zinc-blende SiGe, P-Sb pair (P_{Ge}–Sb_{Si}), an ordered alloy, charge +1, spin 1/2, about C3v symmetry, nucleus: Si with 4 Ge at 2.40 Å, 5.83 Å from the atom with the most spin, mean of 3 alike | DD-PBE0 on HSE06 geometries (remark: the isotropic part lacks core polarization) | Fermi-contact hyperfine coupling a for silicon-29: -24.8 MHz | anisotropic ²⁹Si hyperfine constant b (A∥ = a + 2b): -1.08 MHz
individual B atom on a defect-free, free-standing trigonal prismatic (1H) WS2 monolayer | r2SCAN+rVV10 (remark: bonds of the sheet break open; only between two bound sites, not for getting free) | ZPE correction to the sheet-crossing activation energy from the adsorbed state: -0.03 eV
amorphous mixed oxide of indium, gallium and zinc in the atomic proportions 2:3:1, In atom (with a share of the trapped electrons; neighbours O at 2.19, 2.20, 2.26, 2.28 and 2.44 Å; nearest metal Ga at 3.07 Å; 1.91 Å from the defect) at an O vacancy (charge 0; the missing O was bonded to 2 In and 2 Ga; nearest metals Ga at 1.7 Å, In at 1.9 Å, Ga at 2.6 Å, In at 2.7 Å and Ga at 3.6 Å) | LAK on r2SCAN geometries (remark: such values missed their lab check, which had only other elements; a learned potential made the glass) | ¹¹⁵In NQCC (C_Q): 146 MHz | quadrupolar asymmetry parameter ηQ: 0.35
exchange reaction MoHCl3(g) + AlH3(g) → MoH2Cl2(g) + AlH2Cl(g) | PBE0-D3(BJ)//ωB97X-D3(BJ) (remark: not checked against measurements) | reaction enthalpy ΔHr (298 K): -19.0 kJ/mol
Mo (Im-3m, cubic), S occupying an interstitial site at a ⟨100⟩ dislocation of edge character, b = ⟨100⟩, ξ ∥ ⟨011⟩, (011) glide plane, defect repeated periodically every 8.9 Å along the line | r2SCAN on PBEsol geometries (remark: this method missed its lab check in other metals) | dislocation binding energy Eb (Eb > 0 means attraction): 6.23 eV
bare Si(111), with adatoms and rest atoms (2×2), Cl atom (bonded to Si of the surface) of reacted MoO2Cl2 (split into ClMoO2 (on Si) and Cl (on Si)), coverage 0.65 per nm² | PBEsol ΔSCF on r2SCAN+rVV10 geometries (remark: not checked against measurements; the real surface's full reconstruction is left out; other products may be lower; less sure, as electrons probably drifted into a level that the hole pulls down) | Cl 2p3/2 core-electron binding energy shift (ΔCEBE) relative to Cl bound to Mo in an isolated MoO2Cl2 molecule: -2.75 eV
a-Al2O3/a-InGaZnO4 stack, O atom (bonded to 1 S at 1.61 Å and 2 Ga at 1.96 to 2.05 Å; bonded to the added S; 2.5 Å into the amorphous InGaZnO4 from the interface) at an O vacancy with added S (charge +6; 2.3 Å into the amorphous InGaZnO4 from the interface) in a stack | HSE06 (remark: one small model of the interface; includes a wider rearrangement of the stack; an unsure alignment; atoms move off their sites; the passivant doesn't stay bonded at the defect) | ground-state O partial charge from intrinsic atomic orbitals: -0.71 e
the gas-phase protolysis NiCl2 + (CH3)3CNH2 → Ni((CH3)3CNH)Cl + HCl | collision-limit rate theory on ωB97M-V//ωB97X-D3(BJ) (remark: this method missed its lab check on rates; no saddle was found, and the real rate may be far lower; the pair may be trapped as a complex) | log10 k∞ at 100 °C (upper limit, k∞ in cm³ molecule⁻¹ s⁻¹): -18.2 | log10 k∞ at 200 °C (upper limit, k∞ in cm³ molecule⁻¹ s⁻¹): -16.4 | log10 k∞ at 300 °C (upper limit, k∞ in cm³ molecule⁻¹ s⁻¹): -15.2 | log10 k∞ at 400 °C (upper limit, k∞ in cm³ molecule⁻¹ s⁻¹): -14.3
aqueous cleavage of the Sn-O bond of Sn(OH)3-OSn(OH)2CH3 (a cluster model of a tin-oxo resist) by HF with H3O⁺, 3 extra explicit H2O, [etchant] = 1 M (pre-associated), not the lowest path found, metal first coordinates the incoming group | ωB97M-V/C-PCM//B3LYP-D4 (remark: this method missed its lab check; the metal has fewer neighbors than in many solids, so may react far more easily than its film; the metal may hold too few waters; ωB97M-V's barriers on metals are below measured ones; forms with a further bridge, which can be much lower, were left out) | Gibbs energy of activation at 25 °C taken as the largest increase from the reactants or any preceding minimum: 53.9 kJ/mol
Al3Ti (I4/mmm, tetragonal), freestanding 2.88-nm-thick (101)-oriented thin film, Al3Ti-type (D022), 33 atomic planes, Al termination on both sides, truncated 0.87 Å above the next Al layer, 300 K, transport direction [010], resolved by projection onto atomic spheres | r²SCAN | G_layer/G_total (ballistic, layer 13 from the top, Al): 0.6 % | G_layer/G_total (ballistic, layer 14 from the top, Al): 0.6 % | G_layer/G_total (ballistic, layer 15 from the top, Ti): 10.6 % | G_layer/G_total (ballistic, layer 16 from the top, Al): 0.6 % | G_layer/G_total (ballistic, layer 17 from the top, Al): 0.6 %
amorphous In-Ga oxide (In:Ga = 1:1), In atom (bonded to 5 O; 3.39 Å from the defect) at an O vacancy holding one H (charge +1; as H on metal; the missing O was bonded to 1 In and 2 Ga; nearest metals Ga at 1.6 Å, In at 2.2 Å, Ga at 2.8 Å, In at 3.4 Å and Ga at 3.6 Å) | LAK on r2SCAN geometries (remark: such values missed their lab check, which had only other elements; a learned potential made the glass; includes a lasting rearrangement of the glass) | ¹¹⁵In NQCC (C_Q): 230 MHz
surface-fluorinated monoclinic ZrO2(-111) (F coverage: 18.0 atoms/nm²), reaction ZrBr3* + F* → Zr vacancy + ZrFBr3(g) at a top Zr atom (originally bonded to 6 F; already out on the surface, 6.4 Å from its lattice site), rebuilt surface geometry, in-plane cell area 1.33 nm² | r2SCAN+rVV10 (remark: not checked against measurements; the surface has many rebuilt forms, and lower ones may exist; the surface is metastable, as it has a lower form) | energy to desorb the etch product: 2.55 eV
the reactant complex of the gas-phase protolysis Rh(CH2CHCH2)3 + CH3C(O)OH → Rh(CH2CHCH2)2(CH3C(O)O) + CH3CHCH2, singlet | ωB97X-D3(BJ) | rhodium–carbon distance for the bond that the reaction cleaves: 2.13 Å | Rh–C Mayer BO (bond cleaved in the reaction): 1.79 | hydrogen–oxygen distance for the bond that the reaction cleaves: 0.98 Å | H–O Mayer BO (bond cleaved in the reaction): 0.88 | distance between the Rh and O atoms that become bonded in the reaction: 3.62 Å | Mayer bond index of the Rh-O bond that the reaction creates: 0.00
GeSe glass, reaction Ge-Ge + HF → Ge-F + H-Ge of one molecule with one Ge-Ge bond, one site selected for a low-lying transition state, d(Ge–Ge) = 2.59 Å, attacked Ge with 2 Se and 1 Ge neighbors, leaving Ge with 3 Se and 1 Ge, ∠ at the latter = 107°, 116° and 122° from this bond | r2SCAN on r2SCAN+rVV10 geometries (remark: barely checked against measurements; a learned potential made the glass; probably about 0.2 eV too low, to judge by coupled cluster on molecules) | transition-state energy relative to the gas-phase molecule and pristine glass: 0.71 eV | energy barrier relative to the most stable pre-reaction complex at the bond: 0.70 eV
an extra Ni atom in amorphous TiSi2O6, Fermi level at mid-gap | DD-PBE0 on r2SCAN geometries (remark: not checked against measurements; a learned potential made the glass) | stable charge state q: 2 e
Ti on the Al site at the Σ11 (113)[1-10] symmetric tilt GB in L1_2 Al3Sc, solute coverage 0.9 atoms/nm² | LDA + Landauer transport (remark: the same calculation in r2SCAN missed its lab check on pure metals' clean boundaries; the functionals differ widely on the added resistance; what a magnetic solute adds depends strongly on the functional; the functionals differ on the solute's moment; may not be converged; its magnetic state is unsure) | AR_↑: 3.43 fΩ m² | spin-down resistance-area product: 3.43 fΩ m²